Simulation summary

Formula & Space group & System & Functional & Result \\
\hline
MgCr5Te8 & F-43m & - & HSE06 & largest spin moment on one atom 3.927 μB \\
tetragonal Mn$_2$CoAl intermetallic & P4mm & (110) slab, 6.0 Å slab & r²SCAN & surface energy 1.71 J/m² \\